DFT results

At the HSE06 level, the (100) facet of ZnSr2Sb2 in Cmc2_1 (9.2 Å slab) shows a surface energy per unit area of 0.71 J/m^2.

According to TM, the (100) surface of NbPd8 in I4/mmm (16.5 Å film) (remark: doubtful: it includes the strain energy of another functional's geometry) has a surface energy per unit area of 2.34 J/m^2.

According to optB88-vdW, the (110) surface of HfTi3Si4 in Pmc21 (8.3 Å film) (remark: doubtful: it includes the strain energy of another functional's geometry) has a surface energy per unit area of 2.36 J/m^2.

According to mBEEF, the (10-11) facet of Sn6Fe6Hf in P6/mmm (4.1 Å slab) (remark: not the ground state; doubtful: it includes the strain energy of another functional's geometry) has a surface energy per unit area of 1.04 J/m^2.

At the HSE03 level, the (11-20) facet of InPdPtLa in P-6m2 (11.5 Å slab) (remark: doubtful: it includes the strain energy of another functional's geometry) shows a surface energy per unit area of 1.08 J/m^2.

At the r2SCAN+D3(BJ)-ATM level, the (100) facet of Zn6S5Te in C2 (11.6 Å slab) shows a surface energy per unit area of 0.65 J/m^2.

At the LDA level, the (010) surface of AuAlS2 in P2/c (14.1 Å film) (remark: doubtful: it includes the strain energy of another functional's geometry) shows a surface energy per unit area of 0.76 J/m^2.

At the HSE06 level, the (010) facet of Ga2Zn2Cu7 in Imm2 (10.8 Å slab) (remark: doubtful: it includes the strain energy of another functional's geometry) shows a surface energy per unit area of 1.20 J/m^2.

At the r2SCAN level, the (101) facet of Zn2Rh3Mo in P4/mmm (5.4 Å slab) shows a surface energy per unit area of 2.18 J/m^2.

According to PET-MAD-S 1.6 (machine-learned potential), the (110) facet of GaMoTa2 in P4/mmm (7.0 Å slab) has a surface energy per unit area of 2.38 J/m^2.

According to r2SCAN+rVV10, the (100) facet of Ru2Cr in C2/m (13.9 Å slab) has a surface energy per unit area of 3.26 J/m^2.

At the r2SCAN level, the (11-20) facet of FeBaTeO6 in P312 (5.1 Å slab) shows a surface energy per unit area of 0.71 J/m^2.